SCAN+rVV10 predicts that SbOCl (P4/nmm, No. 129) has a calculated VBM–CBM gap of 2.11 eV.

DFT-PBEsol predicts that AlAsTe₂ (R3m, No. 160) (same cell size and shape as TlAsTe₂) has a calculated VBM–CBM gap of 0.00 eV.

Experiment gives unstrained ScCuO2 (phase not stated) a band gap of 3.5 eV. DFT (LDA) predicts that 2H-ScCuO2 (P63/mmc) (-2% uniaxial strain along [0001]) has a calculated VBM–CBM gap of 2.38 eV.

DFT-HSE06 predicts that RbCsN₃I (P42₁2, No. 90) has a calculated VBM–CBM gap of 5.17 eV.

DFT-r2SCAN predicts that SrGe2Br3Cl3 (Cm) (remark: doubtful: the cells may differ in a second way, such as a distortion that only some of them made, so their differences needn't come from the stated change) has a calculated VBM–CBM gap of 2.82 eV.

DFT-HSE06 predicts that AlYO₃ (P6₃cm, No. 185) has a calculated VBM–CBM gap of 5.69 eV.

DFT-HSE06 gives In2GaAsPSb (Cm) (+1.12% shear strain between [100] and [010]) a calculated VBM–CBM gap of 0.46 eV.

DFT-HSE06 gives HgSbO2I (P21/m) (remark: doubtful: it relaxed to a cell whose proportions differ from the given one's by over 8%) a calculated VBM–CBM gap of 2.75 eV.

DFT-HSE06 predicts that Ca₂RbCsAsSb (P4mm, No. 99) has a calculated VBM–CBM gap of 2.12 eV.

DFT-r2SCAN predicts that Cs₃HF₂ (P3̄m1, No. 164) has a calculated VBM–CBM gap of 3.60 eV.

DFT-HSE06 gives SnMgSb₂ (I4̄2d, No. 122) a calculated VBM–CBM gap of 0.94 eV.

DFT-HSE06 predicts that InMgTlI₂Br₄ (C2, No. 5) has a calculated VBM–CBM gap of 3.03 eV.

WC gives InScN₂ (Pmmn, No. 59) a calculated VBM–CBM gap of 1.69 eV.

DFT-PBEsol predicts that HgCd₂MgS₄ (Pm, No. 6) ([001] axis strained by +2.4%, remaining dimensions unchanged) has a calculated VBM–CBM gap of 0.98 eV.

DFT (LDA) gives LiCsTe (P6̄m2, No. 187) a calculated VBM–CBM gap of 1.86 eV.

PBEsol+D3 predicts that RbCsH₂Cl₄ (I422, No. 97) has a calculated VBM–CBM gap of 5.43 eV.

DFT-HSE06 predicts that half-Heusler LuNiSb (F-43m) has a calculated VBM–CBM gap of 0.36 eV.

HISS gives Zr₂InScN₄ (Cmmm, No. 65) a calculated VBM–CBM gap of 0.00 eV.

optB88-vdW predicts that Zn₂GeSiAs₄ (I4̄, No. 82) has a calculated VBM–CBM gap of 0.24 eV.

PBEsol+SOC gives ZrScMg (P3m1, No. 156) a calculated VBM–CBM gap of 0.00 eV.

DFT-PBEsol gives Ba₂SbAsO₆ (Fm3̄m, No. 225) (remark: doubtful: two programs disagree under PBEsol) a calculated VBM–CBM gap of 0.38 eV.

In the lab, Al2Te3 (phase not stated) shows a band gap of 2.4 eV. DFT-HSE06 gives Al2Te3 (I41md) a calculated VBM–CBM gap of 2.45 eV.

DFT-r2SCAN predicts that GaAlSb₂O₈ (P2, No. 3) ((001) in-plane biaxial strain of -1%) has a calculated VBM–CBM gap of 2.74 eV.

DFT-HSE06 predicts that Au₃Ag₃O₄ (R3̄m, No. 166) has a calculated VBM–CBM gap of 0.00 eV.